CuGaCl4 [P2/m, no. 10]; PBE+D3(BJ); energy of formation: -0.89 eV per atom
EuZnSiSe4 [Ama2]; PET-OMat-S (machine-learned potential); energy of formation: -0.96 eV per atom
GaBNSb [R3m, no. 160]; rVV10; energy of formation: 0.08 eV per atom
Fe6CoPt5 [P4/mmm]; LDA (remark: doubtful: it includes the strain energy of another functional's geometry); energy of formation: -0.10 eV per atom
ordered Ta0.25Nb0.75Se2 [P2/m, no. 10]; SevenNet-0 (machine-learned potential); energy of formation: -0.63 eV per atom
HfTa2O6 [P-3m1, no. 164]; PBE; energy of formation: -2.65 eV per atom
Ge2BiSb3Se8 [R3m, no. 160]; TPSS (remark: doubtful: it includes the strain energy of another functional's geometry); energy of formation: -0.28 eV per atom
ordered Si0.5Sn0.5 [P3m1, no. 156]; r²SCAN; energy of formation: 0.18 eV per atom